free-standing (001) slab of tetragonal (P42/nmc) HfO<sub>2</sub> with 8 cation layers, indexing cell 3.6 Å × 3.6 Å × 5.2 Å, H<sub>2</sub>O uptake of 2 per 25 Å² per side; r2SCAN+rVV10 (remark: not checked against measurements; it may have no barrier to the lower form; sensitive to the arrangement of H; only metastable; the k-mesh can miss a band edge); bulk-referenced electron affinity (average of the two surfaces) 1.59 eV
unsupported 6-cation-layer Hf<sub>0.5</sub>Zr<sub>0.5</sub>O<sub>2</sub> (001) slab cleaved from the monoclinic P21/c phase, Hf and Zr on alternating planes, each surface covered with 1 H<sub>2</sub>O per 27 Å² cell; r2SCAN+rVV10 (remark: not checked against measurements; sensitive to the arrangement of H; the k-mesh can miss a band edge); electron affinity from the bulk band edge for the surface with the higher vacuum level 2.81 eV; electron affinity from the bulk CBM at the surface with the lower vacuum level 2.71 eV
unsupported 2-cation-layer ZrO<sub>2</sub> (001) slab cleaved from the monoclinic P21/c phase, exchange of one O for 2 F on both faces, 2 per face per 27 Å² cell; r2SCAN+rVV10 (remark: not checked against measurements; the k-mesh can miss a band edge); bulk-referenced electron affinity (average of the two surfaces) 5.57 eV
unsupported 4-cation-layer slab model of the rutile (P42/mnm) TiO<sub>2</sub> (110) surface, 2×1 supercell, 2 HCl adsorbed on each surface per 38 Å² cell; r2SCAN+rVV10 (remark: not checked against measurements; sensitive to the arrangement of H; the k-mesh can miss a band edge); bulk-referenced electron affinity (average of the two surfaces) 5.28 eV
unsupported (10-10) nanosheet of 2 cation layers taken from the wurtzite polymorph of AlN (P6_3mc), before adsorption; one-shot HSE06 on r2SCAN+rVV10 orbitals and geometries (remark: not checked against measurements; it may have no barrier to the lower form; only metastable; the k-mesh can miss a band edge); bulk-referenced electron affinity (average of the two surfaces) 1.18 eV
freestanding (100)-oriented cubic fluorite CeO<sub>2</sub> (Fm-3m) film 7 cation layers thick, before adsorption; HSE06 on r2SCAN+rVV10 geometries (remark: not checked against measurements; the k-mesh can miss a band edge); bulk-referenced electron affinity (average of the two surfaces) 4.80 eV
free-standing β-Ga<sub>2</sub>O<sub>3</sub> (100) slab (C2/m phase) with 2 cation layers, indices based on a 12.2 × 3.0 × 5.8 Å unit cell, bare surfaces; one-shot HSE06 on r2SCAN+rVV10 orbitals and geometries (remark: not checked against measurements; the k-mesh can miss a band edge); bulk-referenced electron affinity (average of the two surfaces) 4.12 eV